Simulation summary

ordered Sc0.25Ga0.25Al0.5N in P3m1 / MACE-MPA-0 (machine-learned potential) / volume per atom 11.8 Å³/atom
LaNi2SnPb in I4mm / GGA-PBE / volume per atom 22.0 Å³/atom